DFT results

[PBEsol] CuBiO2 (C2/m, #12): incompressibility = 63 GPa
[PBEsol] lithium hexafluoroplumbate (P-31m, #162) (remark: without LO-TO splitting): ω_max(Γ) = 495 cm⁻¹
[TASK] hexagonal tungsten disilicide, +0.5% uniaxial strain along [1-100]: computed lowest direct band-gap energy E_dir = 0.927 eV
[rVV10] W2Ti2S7Se (P3m1), +3% biaxial strain in the (0001) plane: softest optical mode frequency at q = 0 (negative if unstable) = 12.45 cm⁻¹
[SevenNet-0 (machine-learned potential)] Nb2TaV3 (R-3m, #166): E_f = 0.06 eV atom⁻¹
[HSE06+D3(BJ)] BiSb3Se6 (Pmn21, #31): E_f = -0.31 eV atom⁻¹
[rev-vdW-DF2] YNbGa (P4/nmm): average volume per atom = 21.5 A^3/atom
[OFR2] Ag3SnF7 (Cm, #8): computed electronic band gap = 0.80 eV
[HISS] ordered In1.5Ga0.5Te3 (R3, #146): computed electronic band gap = 0.00 eV
[SevenNet-l3i5 (machine-learned potential)] MgLaNi2P2 (P-3m1, #164) (remark: without LO-TO splitting): ω_max(Γ) = 306 cm⁻¹
[AM05] Al2LaPtGa (I4mm, #107): electronic DOS in a window of about ±0.2 eV centered on the Fermi energy = 0.488 states/eV per atom
[PBEsol] Si4C3Ge (P-43m, #215), at 1.5 GPa (remark: metallic, and in good metals electrons carry most of the heat; the lattice part leaves out scattering by electrons, so may be too high): softest optical mode frequency at q = 0 (negative if unstable) = 196.0 cm⁻¹, lattice thermal conductivity (κxx + κyy + κzz)/3 at 300 K = 70.54 W m-1 K-1, κl,avg (300 K, no isotope scattering) = 82.63 W m-1 K-1
[PBEsol] TiCuAl2 (P4mm, #99) (remark: without LO-TO splitting): ω_max(Γ) = 320 cm⁻¹
[rVV10] GeSc2Te4 (R3m): average volume per atom = 30.5 A^3/atom
[LDA] NaBrF2 (P63/mmc) (remark: doubtful: the cell is unstable against strain in DFT): c11 = 50.22 GPa, c12 = 19.67 GPa, c13 = 29.21 GPa, c33 = 87.59 GPa, c44 = -12.43 GPa
[r²SCAN+D3(BJ)-ATM] calcium magnesium oxide (Pmmn, #59), +1.6% biaxial strain in the (001) plane: average volume per atom = 11.7 A^3/atom